hexagonal NbCu₂ (space group No. 191), at 12 GPa; hybrid DFT (HSE06); lowest optical phonon at the zone centre (negative if imaginary) 110.4 cm⁻¹